DFT results

optB88-vdW predicts that H$_3$SBr in R3m has a computed minimum direct energy gap of 4.911 eV.
vdW-DF-cx predicts that Ca$_2$GeO$_4$ in Pbam has a formation energy from the elements of -2.79 eV per atom.